1. HCOOH on CH$_{2}$CHCH$_{2}$/Ir(111) at a precoverage of 2.9 CH$_{2}$CHCH$_{2}$/nm², 1.03 nm² cell: rev-vdW-DF2 (remark: this method missed its lab check on clean surfaces) adsorption energy (negative if bound) -0.64 eV, change in adsorption energy from the clean surface (positive if weaker) 0.10 eV
2. Mo (space group Im-3m), Cu-N pair (Cu on Mo's site and interstitial N), 108-site supercell: PBEsol on rescaled r²SCAN geometries (remark: not checked against measurements; the interaction reaches far, so further shells and periodic images may matter) binding energy (of the most stable configuration found, positive if they attract) 0.786 eV
3. bare Ta(110), ordered monolayer of the thiol C11H24OS (R-SH → RS* + ½ H2, R = 11-hydroxyundecyl), 3.72 molecules per nm², 2 per cell: BEEF-vdW on rev-vdW-DF2 geometries (remark: not checked against measurements) reaction energy per molecule (from the uncoated surface and the gas, negative if favourable) -3.23 eV, work function of the uncoated surface 5.01 eV
4. AlSb (space group F$\bar{4}$3m), Sb recoil, bonded to 4 Al, 144-atom cell at 0 K, kicked about 3° off [111], 68° from pointing at a bonded neighbour, on a line that passes 2.3 Å from the Al atom 4.6 Å ahead, one trajectory after a recoil of 13.1 eV: r²SCAN molecular dynamics time of the highest potential energy 216.0 fs, distance of the struck atom from its site (at the highest potential energy) 4.35 Å, closest Al-Al approach in the cell 2.30 Å, closest Al-Sb approach in the cell 2.36 Å, closest Sb-Sb approach in the cell 2.53 Å
5. Ga$_{2}$O$_{3}$ in the amorphous state, O atom (of those within 4 Å) whose 1s level changes most at an O vacancy (charge +2): r²SCAN with a full core hole (remark: such values missed their lab check; a learned potential made the glass; some sites aren't minima in HSE06; some sites include a lasting rearrangement of the glass) onset of the O K-edge absorption (where the cross-section reaches 0.25 Mb, with 1 eV broadening, calibrated to ZnO's measured peak, mean over 39 sites) 532.61 eV, onset of the O K-edge absorption (where the cross-section reaches 0.25 Mb, with 1 eV broadening, calibrated to ZnO's measured peak, lowest of 39 sites) 530.46 eV, onset of the O K-edge absorption (where the cross-section reaches 0.25 Mb, with 1 eV broadening, calibrated to ZnO's measured peak, highest of 39 sites) 533.46 eV, scatter (1σ) of the onset of the O K-edge absorption (over 39 sites) 0.55 eV, onset of the O K-edge absorption (where the cross-section reaches 0.25 Mb, with 1 eV broadening, calibrated to ZnO's measured peak, mean over the 34 sites where it's bonded to 3 Ga) 532.73 eV, onset of the O K-edge absorption (where the cross-section reaches 0.25 Mb, with 1 eV broadening, calibrated to ZnO's measured peak, mean over the 3 sites where it's bonded to 4 Ga) 532.35 eV
6. ordered Hf$_{0.5}$Zr$_{0.5}$O$_{2}$ (space group Pc), oxygen divacancy, on the O site with 2 Hf + 2 Zr neighbours at a mean 2.19 Å and the O site with 2 Hf + 2 Zr neighbours at a mean 2.19 Å, net spin 1 μB at charge +1 and 0 μB at charge 0, in a metastable form at charge +1: HISS + one-dimensional multiphonon theory with HSE06 coupling (remark: other routes probably dominate; such values missed their lab check badly, and real capture can be far faster) direct multiphonon capture cross-section at 300 K (electron capture at charge +1) 2e-17 cm²
7. cubic Y$_{2}$O$_{3}$, F replacing O, net spin 1 μB at charge 0 and 0 μB at charge -1, in a metastable form at charge -1: r2SCAN meta-GGA (remark: a lower electronic state was found; one charge would lose its carrier to a band; the host also self-traps holes; such energies were too low in their lab check) vertical emission energy if radiative (hole capture at charge -1) 3.97 eV
8. the reaction CH3Br* → CH3* + Br* on Si/Ti-terminated C54-TiSi2(131) (axes a < b < c): RPBE//rev-vdW-DF2 (remark: not checked against measurements) reaction energy (each species adsorbed separately) -1.59 eV